Simulation summary

[r2SCAN meta-GGA] rhombohedral AlGaO3 (space group R32): theoretical density = 5.30 g cm⁻³, energy above the lowest-energy combination of other phases = 20 meV per atom, cohesive energy of the solid = 5.67 eV/atom
[r2SCAN meta-GGA] monoclinic NbTiAs2(011) surface (space group P2_1/m): specific surface energy = 1.31 J/m²
[r2SCAN meta-GGA] tetragonal Bi3PbPt4HfY3 (space group P-42m): shear modulus G = 48 GPa, Young's modulus E = 124 GPa
[r2SCAN+rVV10] V3Se5 (space group C2/m): theoretical density = 5.66 g cm⁻³, energy above the lowest-energy combination of other phases = 6 meV per atom, cohesive energy of the solid = 4.50 eV/atom, electronic density of states at the Fermi level N(E_F) = 0.17 per eV per atom
[HSE06 hybrid DFT] monoclinic Fe2Zn3Ba4Si3O16 (space group P2_1): calculated minimum vertical gap between the valence and conduction bands = 4.49 eV
[r2SCAN meta-GGA] monoclinic Mo2Nb3C (space group P2_1/m): theoretical density = 8.76 g cm⁻³, energy above the lowest-energy combination of other phases = 52 meV per atom, cohesive energy of the solid = 6.66 eV/atom, electronic density of states at the Fermi level N(E_F) = 0.42 per eV per atom
[r2SCAN meta-GGA] Zn2WO5 (space group P-1): volume per atom = 12.9 Å3/atom
[r2SCAN meta-GGA] Y2Si5 (space group I41/amd): ΔH_f = -0.38 eV/atom
[r2SCAN meta-GGA] CuAl3Te5 (space group P1), (010) surface (remark: may be polar): specific surface energy = 0.48 J/m²
[a fit to the RPA's screening (on r2SCAN's bands)] rhombohedral calcium nitride (Ca3N2) (space group R32): range-separation parameter μ = 1.27 Å⁻¹
[r2SCAN meta-GGA] trigonal Sc3B (space group P-3m1): theoretical density = 3.15 g cm⁻³, energy above the lowest-energy combination of other phases = 36 meV per atom, cohesive energy of the solid = 4.87 eV/atom, electronic density of states at the Fermi level N(E_F) = 0.64 per eV per atom
[r2SCAN meta-GGA] BaSr2MoSe6 (space group P-1): theoretical density = 5.05 g cm⁻³, energy above the lowest-energy combination of other phases = 46 meV per atom, cohesive energy of the solid = 4.26 eV/atom
[r2SCAN meta-GGA] tetragonal Ti4O4N(130) surface (space group I4/m): vacuum work function = 2.44 eV
[r2SCAN meta-GGA] orthorhombic Al3Mn4Nb2C3 (space group Cmcm): shear modulus G = 123 GPa, Young's modulus E = 287 GPa
[r2SCAN+U+rVV10] monoclinic Ta2FeZn2O8 (space group C2/c): volume per atom = 11.2 Å3/atom
[r2SCAN+rVV10] Ni2SbP (space group P-3m1): volume per atom = 15.5 Å3/atom